Simulation summary

InGaZnO₄ (amorphous, low density, 4.75 g/cm³), In atom (bonded to 5 O at 2.05 to 2.24 Å) (the higher in coupling of 2 such), defect-free, quenched sample 3 / HSE06 on r²SCAN geometries (remark: such values missed their lab check, which had only other elements; a learned potential made the glass) / nuclear quadrupole interaction constant C_Q(¹¹⁵In): 153 MHz